formula	theory	result
Al(100) [Fm3̄m] deposited on Nd₂S₃(100) [Pnma]	r2SCAN+rVV10	shortest interatomic distance across the interface 2.39 Å; interface dipole Δ -0.427 eV
MoSi₂(001) [I4/mmm] deposited on KLaTe₂(101̄4) [R3̄m]	r2SCAN+rVV10	shortest interatomic distance across the interface 2.63 Å; interface dipole Δ 0.675 eV
Hf(101̄0) [P6₃/mmc] deposited on La₂O₂S(011̄1) [P3̄m1]	r2SCAN+rVV10	shortest interatomic distance across the interface 2.08 Å; interface dipole Δ 1.97 eV
Al(110) [Fm3̄m] deposited on BaCu₄S₃(011) [Cmcm]	r2SCAN+rVV10	shortest interatomic distance across the interface 2.38 Å; interface dipole Δ 0.164 eV
Mo₃B₂(201) [P4/mbm] deposited on HfO₂(110) [Fm3̄m]	r2SCAN+rVV10	shortest interatomic distance across the interface 2.12 Å; interface dipole Δ 1.87 eV
ScPt(110) [Pm3̄m] deposited on NdGaO₃(001) [Pnma]	r2SCAN+rVV10	shortest interatomic distance across the interface 1.99 Å; interface dipole Δ -0.266 eV
Pnnm FeP2(001) on P41212 SiO2(101), fit 3	r2SCAN+rVV10	shortest interatomic distance across the interface 1.64 Å
NdMg₂(111) [Fd3̄m] deposited on Bi₂Se₃(0001) [R3̄m]	r2SCAN+rVV10	shortest interatomic distance across the interface 2.46 Å; interface dipole Δ -1.84 eV
Ti₃Al(0001) [P6₃/mmc] deposited on InGaAs₂(100) [P4̄m2] [zincblende (110)]	r2SCAN+rVV10	shortest interatomic distance across the interface 2.41 Å; interface dipole Δ -0.254 eV
Mo₂C(101) [Pbcn] deposited on NaLuS₂(0001) [R3̄m]	r2SCAN+rVV10	shortest interatomic distance across the interface 2.39 Å; interface dipole Δ 2.86 eV
Cr(100) [Im3̄m] deposited on AgInTe₂(001) [I4̄2d]	r2SCAN+rVV10	shortest interatomic distance across the interface 2.67 Å; interface dipole Δ -1.57 eV
Ag(100) [Fm3̄m] deposited on TlErS₂(0001) [R3̄m], coincidence cell 2	r2SCAN+rVV10	shortest interatomic distance across the interface 2.83 Å; interface dipole Δ 0.795 eV